r2SCAN meta-GGA predicts that Ba incorporated on the Hf sublattice (BaHf) in monoclinic HfO2 (μ_tot(q = -1) = 1 μB, μ_tot(q = -2) = 0 μB) (remark: one charge is never the lowest (negative U); the host also self-traps holes; such energies were too low in their lab check) has a vertical optical emission energy, defect to valence band, charge -2 before capture of 0.10 eV and a vertical photoionisation energy for hole release from charge state -1 of 2.32 eV.